First-principles data

| Formula | Theory | Remark | Segregation energy from its most stable site in bulk Rh (negative if bound) [eV] |
|---|---|---|---|
| H grain-boundary diffusion in the Σ = 11 (113)[1-10] symmetric tilt GB of FCC Rh | DFT (r2SCAN) | this method missed its lab check | -0.17 |